crystal & symmetry & case & method & remark & E$_{em}$ for electron capture at q = +1 (vertical, if radiative) [eV] & vertical defect-to-conduction-band transition energy, initial charge 0 [eV] \\
\hline
monoclinic HfO2 & P21/c & W on Hf's site next to a vacancy of O, on the O site with 4 Hf neighbours at a mean 2.20 Å, net spin 1 μB at charge +1 and 2 μB at charge 0 & r²SCAN & such energies were too low in their lab check & 0.76 & 2.35 \\